Calculations on NaSr2InCl6 (R3, No. 146) with r2SCAN+rVV10 yield an electron density of states mass of 1.1 m_e, an effective density of conduction states at 300 K of 3e+19 per cm³, a distance to the next conduction band of 1.15 eV, a hole mass of 5.8 m_e, a hole density of states mass of 9.2 m_e and an effective density of valence states at 300 K of 7e+20 per cm³.
With r2SCAN+rVV10, we obtain for K3PuSb2Se6 (C2/m, No. 12) an electron density of states mass of 19 m_e, an effective density of conduction states at 300 K of 2.1e+21 per cm³, a distance to the next conduction band of its spin of 0.00 eV, a hole density of states mass of 21 m_e, an effective density of valence states at 300 K of 2.4e+21 per cm³ and a distance to the next valence band of its spin of 0.12 eV.
With r²SCAN, we obtain for ZrAl2B28 (P1, No. 1) an electron density of states mass of 1.4 m_e, an effective density of conduction states at 300 K of 4.3e+19 per cm³, a distance to the next conduction band of 0.53 eV, a hole mass of 1.2 m_e, a hole density of states mass of 1.5 m_e and an effective density of valence states at 300 K of 4.6e+19 per cm³.
Calculations on Y2(CO3)3 (I213, No. 199) with r²SCAN yield an electron density of states mass of 12 m_e, an effective density of conduction states at 300 K of 1e+21 per cm³, a distance to the next conduction band of 0.00 eV, a hole mass of 6.9 m_e, a hole density of states mass of 8.0 m_e and an effective density of valence states at 300 K of 5.7e+20 per cm³.
Calculations on Cs2NpO2(SO4)2 (P21/c) with r²SCAN yield an electron density of states mass of 18 m_e, an effective density of conduction states at 300 K of 2e+21 per cm³, a distance to the next conduction band of its spin of 0.00 eV, a distance to the conduction bottom of the other spin of 0.30 eV, a hole density of states mass of 17 m_e and an effective density of valence states at 300 K of 1.8e+21 per cm³.
With r²SCAN, we obtain for Al7S10 (R32, No. 155) an electron density of states mass of 1.8 m_e, an effective density of conduction states at 300 K of 5.9e+19 per cm³, a distance to the next conduction band of 0.15 eV, a hole mass of 4.4 m_e, a hole density of states mass of 9.2 m_e and an effective density of valence states at 300 K of 7e+20 per cm³.
With r2SCAN+U, we obtain for Mg6CoO8 (Fm-3m, No. 225) an electron density of states mass of 2.5 m_e, an effective density of conduction states at 300 K of 1e+20 per cm³, a distance to the next conduction band of its spin of 0.04 eV, a hole mass of 7.4 m_e, a hole density of states mass of 11 m_e and an effective density of valence states at 300 K of 9.3e+20 per cm³.
With r²SCAN, we obtain for SrLa2O4 (Cmcm, No. 63) an electron density of states mass of 0.94 m_e, an effective density of conduction states at 300 K of 2.3e+19 per cm³, a distance to the next conduction band of 0.17 eV, a hole mass of 2.3 m_e, a hole density of states mass of 5.5 m_e and an effective density of valence states at 300 K of 3.3e+20 per cm³.
Calculations on CsHBrF (Pm, No. 6) with r2SCAN+rVV10 yield an electron density of states mass of 0.39 m_e, an effective density of conduction states at 300 K of 6.1e+18 per cm³, a distance to the next conduction band of 0.61 eV, a hole mass of 2.0 m_e, a hole density of states mass of 7.8 m_e and an effective density of valence states at 300 K of 5.4e+20 per cm³.
Calculations on CuAsP (P21/c, No. 14) with r²SCAN yield an electron density of states mass of 0.64 m_e, an effective density of conduction states at 300 K of 1.3e+19 per cm³, a distance to the next conduction band of 0.34 eV, a hole mass of 0.53 m_e, a hole density of states mass of 1.8 m_e and an effective density of valence states at 300 K of 6.3e+19 per cm³.
Calculations on Na3TlAt4 (Cmmm, No. 65) with r2SCAN+rVV10 yield an electron density of states mass of 0.54 m_e, an effective density of conduction states at 300 K of 1e+19 per cm³, a distance to the next conduction band of 0.35 eV, a hole mass of 1.2 m_e, a hole density of states mass of 4.2 m_e and an effective density of valence states at 300 K of 2.2e+20 per cm³.
With r²SCAN, we obtain for Sr(NO3)2 (Fdd2, No. 43) an electron density of states mass of 6.1 m_e, an effective density of conduction states at 300 K of 3.8e+20 per cm³, a distance to the next conduction band of 0.00 eV, a hole mass of 18 m_e, a hole density of states mass of 17 m_e and an effective density of valence states at 300 K of 1.8e+21 per cm³.
Calculations on Ag2Zn3F8 (C2/m) with r²SCAN yield an electron density of states mass of 0.50 m_e, an effective density of conduction states at 300 K of 8.8e+18 per cm³, a distance to the next conduction band of 4.49 eV, a hole mass of 5.6 m_e, a hole density of states mass of 13 m_e and an effective density of valence states at 300 K of 1.2e+21 per cm³.
With r²SCAN, we obtain for Ba3Sr4(BO3)3F5 (P63mc) an electron density of states mass of 1.8 m_e, an effective density of conduction states at 300 K of 5.9e+19 per cm³, a distance to the next conduction band of 0.17 eV, a hole mass of 40 m_e, a hole density of states mass of 24 m_e and an effective density of valence states at 300 K of 3e+21 per cm³.
With r²SCAN, we obtain for herbertsmithite (Cu3Zn(OH)6Cl2) an electron density of states mass of 12 m_e, an effective density of conduction states at 300 K of 1.1e+21 per cm³, a distance to the next conduction band of its spin of 0.17 eV, a hole mass of 8.6 m_e, a hole density of states mass of 7.7 m_e and an effective density of valence states at 300 K of 5.3e+20 per cm³.
Calculations on Cs3Au3As2 (R-3m, No. 166) with r2SCAN+rVV10 yield an electron density of states mass of 0.53 m_e, an effective density of conduction states at 300 K of 9.8e+18 per cm³, a distance to the next conduction band of 0.05 eV, a hole mass of 0.88 m_e, a hole density of states mass of 2.8 m_e and an effective density of valence states at 300 K of 1.2e+20 per cm³.
With r²SCAN, we obtain for Rb2K2IrO4 (C2/m, No. 12) an electron density of states mass of 14 m_e, an effective density of conduction states at 300 K of 1.3e+21 per cm³, a distance to the next conduction band of its spin of 0.01 eV, a hole mass of 19 m_e, a hole density of states mass of 17 m_e and an effective density of valence states at 300 K of 1.7e+21 per cm³.
With r²SCAN, we obtain for TmAl3C3 (P63/mmc) an electron density of states mass of 0.86 m_e, an effective density of conduction states at 300 K of 2e+19 per cm³, a distance to the next conduction band of 0.17 eV, a hole mass of 0.37 m_e, a hole density of states mass of 0.55 m_e and an effective density of valence states at 300 K of 1e+19 per cm³.
With r2SCAN+U, we obtain for NiVAsO6 (P-31c) an electron density of states mass of 1.5 m_e, an effective density of conduction states at 300 K of 4.4e+19 per cm³, a distance to the next conduction band of its spin of 0.01 eV, a hole mass of 3.8 m_e, a hole density of states mass of 11 m_e and an effective density of valence states at 300 K of 9.7e+20 per cm³.
With r2SCAN+rVV10, we obtain for C12H8N6O2S (C2/c, No. 15) an electron density of states mass of 2.8 m_e, an effective density of conduction states at 300 K of 1.2e+20 per cm³, a distance to the next conduction band of 0.12 eV, a hole mass of 6.8 m_e, a hole density of states mass of 7.5 m_e and an effective density of valence states at 300 K of 5.2e+20 per cm³.
Calculations on TmVO4 (I41/a) with r²SCAN yield an electron density of states mass of 3.0 m_e, an effective density of conduction states at 300 K of 1.3e+20 per cm³, a distance to the next conduction band of 0.06 eV, a hole mass of 2.9 m_e, a hole density of states mass of 5.9 m_e and an effective density of valence states at 300 K of 3.6e+20 per cm³.
Calculations on palmierite-type Ba3Nb2O8 (R-3m) with r²SCAN yield an electron density of states mass of 0.53 m_e, an effective density of conduction states at 300 K of 9.8e+18 per cm³, a distance to the next conduction band of 0.09 eV, a hole mass of 3.2 m_e, a hole density of states mass of 8.0 m_e and an effective density of valence states at 300 K of 5.7e+20 per cm³.
Calculations on K3WOS3Cl (Pca21) with r2SCAN+rVV10 yield an electron density of states mass of 1.8 m_e, an effective density of conduction states at 300 K of 6e+19 per cm³, a distance to the next conduction band of 0.02 eV, a hole mass of 3.6 m_e, a hole density of states mass of 3.3 m_e and an effective density of valence states at 300 K of 1.5e+20 per cm³.
Calculations on Ra4AcIr3O12 (C2/m, No. 12) with r²SCAN yield an electron density of states mass of 5.6 m_e, an effective density of conduction states at 300 K of 3.4e+20 per cm³, a distance to the next conduction band of its spin of 0.63 eV, a hole mass of 3.5 m_e, a hole density of states mass of 6.1 m_e and an effective density of valence states at 300 K of 3.8e+20 per cm³.